Calculated properties

## wurtzite AlN (P63mc), Os on Al's site, charge +2, spin 1/2, about Cs symmetry, nucleus: Al with 4 N at 1.85 to 1.97 Å, 3.15 Å from the atom with the most spin, mean of 2 alike
DD-PBE0 on HSE06 geometries results
²⁷Al nuclear quadrupole coupling constant (NQCC): 9.60 MHz
atomic spin population (Voronoi partitioning): 0.008 electrons